When a Sn-on-vanadium substitution in IrMoV2 (#225) (1 in 16) is calculated with r2SCAN, the ΔE_sub is 0.93 eV.
When Sb4As2TeS3 (#8) is calculated with LDA (remark: doubtful: it includes the strain energy of another functional's geometry), the energy relative to the composition-weighted average of Sb2AsS2 and Sb2AsTe2 in their C2/m forms is 6.808 meV per atom.
When Ga3InSr2S8 (#16) is calculated with HSE06, the 50th-percentile optical transition energy is 7.403 eV and the energy relative to the composition-weighted average of SrIn2S4 and SrGa2S4 in their I422 forms is 8.049 meV per atom.
When a Ge-on-In substitution (9-fold site) in In5PtY3 (#157) (1 in 15) is calculated with HSE06, the ΔE_sub is -0.34 eV.